Calculated properties

DFT (r2SCAN) predicts that an Al2BaSb2O7(10-14) slab (R32) (remark: perhaps lowered by a distortion) has a surface energy per unit area of 0.9 J/m^2.

DFT (r2SCAN) predicts that a ZnNi2Ge2(11-20) slab (P-3m1) (spin-unpolarized) has a surface energy per unit area of 1.0 J/m^2.

DFT (r2SCAN) predicts that a Pd4Mo(0001) slab (R-3m) has a surface energy per unit area of 1.4 J/m^2.

r2SCAN+rVV10 gives an In2MgGeN4(102) slab (I-42m) a surface energy per unit area of 1.9 J/m^2.

DFT (r2SCAN) predicts that a Pd2B(0001) slab (P-3m1) has a surface energy per unit area of 1.2 J/m^2.

DFT (r2SCAN) gives a Hg4Ti8CN3(10-12) slab (P-3m1) a surface energy per unit area of 1.8 J/m^2.

DFT (r2SCAN) gives a W2Ta(010) slab (Fmmm) a surface energy per unit area of 3.2 J/m^2.

DFT (r2SCAN) predicts that a Cu2Mg2Ca(131) slab (Cmmm) has a surface energy per unit area of 0.9 J/m^2.

DFT (r2SCAN) gives the (20-1) surface of Bi2O2(SO4) (C2/c) a surface energy per unit area of 0.5 J/m^2.

r2SCAN+rVV10 gives a SnSi23Se48(10-1) slab (C2) a surface energy per unit area of 0.1 J/m^2.

DFT (r2SCAN) predicts that a Ga6Mn2Zr3(102) slab (Pmmn) has a surface energy per unit area of 1.6 J/m^2.

DFT (r2SCAN) predicts that the (111) surface of Ho2InSe (Cmcm) has a surface energy per unit area of 0.7 J/m^2.

r2SCAN+rVV10 gives the (110) surface of Sc3SnB (Pm-3m) a surface energy per unit area of 1.8 J/m^2.

DFT (r2SCAN) predicts that an Ir3Mg(010) slab (Imm2) has a surface energy per unit area of 2.3 J/m^2.

DFT (r2SCAN) predicts that a Ni3Hf2Si4(021) slab (Cmce) (spin-unpolarized) has a surface energy per unit area of 2.0 J/m^2.

DFT (r2SCAN) gives a ZnBe3Ti2(10-11) slab (P6_3/mmc) a surface energy per unit area of 2.4 J/m^2.